Calculated properties

HfZn2SiO6 [R3, rhombohedral] | SevenNet-0 (machine-learned potential) | K0 224 GPa
CoAg [P-6m2] | EAM (force field) | K0 143 GPa
gamma′-NiFe3N, lattice parameters set to Fe3PdN values | PBEsol | K0 160 GPa
ZrSi5N8 [Pm] | GFN1-xTB (tight binding) | K0 153 GPa
CoCuAl2 [P4/mmm] | PET-OMat-S (machine-learned potential) | K0 140 GPa
AlPO4 [I-4, tetragonal] | r²SCAN | K0 21 GPa [observed: AlPO4 (berlinite, P3121): bulk modulus = 29.3 GPa (298 K, adiabatic, constant electric field)]
ZnCd3Se4 [Cm, monoclinic] | Stillinger-Weber (force field) | K0 57 GPa
InScN2 [Pna2_1, orthorhombic] | PET-OMAD-S (machine-learned potential) | K0 137 GPa
dhcp Al, initialized in the P63/mmc phase | LDA | K0 84 GPa [observed: Al (Fm-3m): bulk modulus = 72 GPa (approximate value)]
PbGe7 [P3m1, trigonal] | PET-OMAD-S (machine-learned potential) | K0 55 GPa
AuInSb2 [P-4m2, tetragonal], lattice parameters set to InGaSb2 values | PBE | K0 45 GPa
HgPd3 [Pm-3m, cubic] | r2SCAN+rVV10 | K0 167 GPa
PbBa2Sb2 [Cmc2_1, orthorhombic] | PET-OMat-S (machine-learned potential) | K0 26 GPa
wurtzite AlN [P63mc] | PBE+D3 | K0 200 GPa [observed: bulk modulus = 205 GPa]
alpha-GeTe [R3m] | PBE | K0 33 GPa [observed: bulk modulus = 49.9 GPa]
AlBAs2 [P-6m2, hexagonal] | PBE+D3(BJ) | K0 50 GPa